InPdLu [P-62m] by RPBE + Boltzmann transport (remark: the same calculation in r2SCAN missed its lab check) -> electron mean free path at 295 K, as ρλ over the phonon-limited resistivity (along a) 3.81 nm, electron mean free path at 295 K, as ρλ over the phonon-limited resistivity (along c) 3.79 nm, current-weighted electron mean free path at 295 K (along a) 4.95 nm, current-weighted electron mean free path at 295 K (along c) 4.47 nm
gaseous OsOCl, name: chlorooxoosmium by CCSD(T)//ωB97X-D3(BJ) (remark: not checked against measurements) -> vertical ionization energy 9.38 eV, vertical electron affinity 2.05 eV, adiabatic electron affinity 2.42 eV, anion vertical detachment energy 2.97 eV
a-HfO2, one Ne atom, at one cell's lowest site, centred 2.33 Å from the nearest atom of the undisturbed glass, closest contact Ne to O 2.44 Å by r²SCAN on r²SCAN+rVV10 geometries (remark: not checked against measurements; a learned potential made the glass; bonds of the glass change; a structure isn't fully relaxed) -> solution energy (from the free gas, negative if bound) 0.52 eV
Si2H6 adsorbed on Si-terminated PtSi(011) (axes b < a < c) by optB88-vdW//rev-vdW-DF2 (remark: the same calculation in rev-vdW-DF2 missed its lab check on binding energies) -> harmonic free energy of adsorption at 10 Pa (200 °C) 0.62 eV, harmonic free energy of adsorption at 10 Pa (300 °C) 0.83 eV, harmonic free energy of adsorption at 10 Pa (400 °C) 1.04 eV
Co native oxide surface model: wurtzite CoO(0001), 5.7 OH/nm², all bridging, reaction Ru(tmm)(CO)3 → C7H5O3Ru* + H* (by C-H scission, and then H2O leaves to the gas; Ru(tmm)(CO)3 = tricarbonyl(trimethylenemethane)ruthenium) at a full inhibitor layer of acetic acid (bound by AcOH + OH* → C2H3O2* + H2O; 5.7 per nm²), less one molecule per cell,, 1.40 nm² cell by optB88-vdW//r²SCAN+rVV10 (remark: not checked against measurements; from a constrained structure, not a true saddle; the highest top is that of the by-product's leaving; the true top may be higher; this method nearly closes the oxide's gap) -> transition-state energy (relative to the separated reactants) 1.05 eV, activation barrier (from the adsorbed state) 1.92 eV, energy of an earlier top, at which the bonds change (relative to the separated reactants) 0.29 eV
indium gallium oxide (amorphous, 1 In per 2 Ga), In atom (bonded to 6 O; 2.72 Å from the defect) at interstitial H (charge -1; as a hydroxyl; nearest metals In at 2.4 Å, In at 2.7 Å, In at 2.7 Å, In at 2.8 Å and In at 3.0 Å) by HSE06 on r²SCAN geometries (remark: such values missed their lab check, which had only other elements; a learned potential made the glass; it may ionize in a larger cell; metals trap two of the electrons, and in HSE06 such forms are almost never as stable as charge +1; includes a lasting rearrangement of the glass) -> quadrupole coupling C_Q of ¹¹⁵In -233 MHz
dissociative electron capture by CrS to give Cr + S⁻ in the gas phase by CCSD(T)//ωB97X-D3(BJ) (remark: not checked against measurements) -> thermochemical threshold energy at 0 K 1.14 eV
Sc-doped wurtzite AlN with Sc on 33.3% of cation sites, (0001) film at +2% biaxial strain, one quasi-random Al32Sc16N48 cell, single domain by DFT (LDA) (remark: not checked against measurements) -> elastic constant C11 299 GPa, elastic constant C12 154 GPa, elastic constant C13 141 GPa, elastic constant C33 137 GPa, elastic constant C44 120 GPa